DFT results

When cubic NpPd₇ (Fm3̄m) is calculated with r²SCAN, the formation enthalpy is -0.4 eV per atom.
When monoclinic Mg(ClO₄)₂·2H₂O (C2/m) is calculated with r2SCAN+rVV10, the self-trapped hole level depth is 3.34 eV and the self-trapping energy E_ST of a hole is 1.486 eV.
We ran HSE06, as a correction to r2SCAN+rVV10 on tetragonal CaYAlO₄(100) surface (I4mm) and found that its ionization potential from the HSE06 hybrid functional is 5.70 eV and its E_vac − E_CBM (HSE06, most stable face) is 0.57 eV.
When tetragonal CaMgSi₂N₄ (I4̄) is calculated with r²SCAN, the mass density is 3.25 g/cc and the cohesive energy of the solid is 5.36 eV per atom.
When the (100) surface of ScO (Fm-3m) is calculated with r²SCAN, the molecular CH₄ adsorption energy (DFT, r2SCAN) is -0.09 eV.
We ran r²SCAN on triclinic Y₆Bi₁₇TcO₃₆ (P1) (remark: the magnetic order is undecided) and found that its magnetic moment per atom is 0.1 Bohr magnetons per atom.
We ran r²SCAN on rhombohedral Sc₅C (R3̄m) and found that its shear modulus μ is 38 GPa and its modulus of elasticity in tension is 95 GPa.
When the (20-1) surface of In3AsTe3 (Cm) is calculated with r2SCAN+rVV10, the surface energy is 0.5 J m-2.